First-principles data

r2SCAN ΔSCF on r2SCAN+rVV10 geometries gives a Cl atom (bonded to B, and to Ta of the surface; one of 2 alike) of intact adsorbed BCl3 on bare cubic TaN(100), distorted (coverage 0.65 per nm²) (remark: its lab check passed, but had no case like this; the thin slab distorts; the surface is metastable, as it has a lower form; the slab is probably too thin, so it may be 0.4 eV off; a bond of the surface opens) a Cl 2p3/2 core-level binding energy (CLBE, Fermi-level reference, aligned to one measured peak) of 200.43 eV. PBEsol ΔSCF on r2SCAN+rVV10 geometries predicts that a Cl atom (in C2H6ClSi; bonded to Si; accepting an H bond from O) of reacted SiMe2Cl2 (split into C2H6ClSi (on O) and Cl (on Hf)) on am-HfO<sub>2</sub> with a surface OH concentration of 6.7 per nm² (0.84 nm⁻² coverage) (remark: its lab check passed, but had no case like this; one small patch, and a learned potential made the glass; other products may be lower) has a Cl 2p3/2 BE (vs. E<sub>vac</sub> of the adsorbate-free surface, one-point calibration to experiment) of 204.24 eV.